r2SCAN predicts that Ni₄Nb₉Ge (space group I4/mcm) has a Re(ε) at 633 nm of -5.6 and an ε_2 at 633 nm of 30.